Calculated properties

According to r2SCAN, a free-standing 2D crystal of hafnium zirconium titanium sulfide (HfZrTi2S8) (space group No. 12) (2 layers) (remark: doubtful) has an effective mass of electrons of 0.48 m₀.
At the optPBE-vdW level, the neutral N vacancy (V(N)) (next to 2 Ta) in lanthanum tantalum nitride (LaTa2N4) (space group No. 63) (42-atom cell, from the pure elements) (remark: doubtful: it includes the strain energy of another functional's geometry) shows an E_f of 3.08 eV.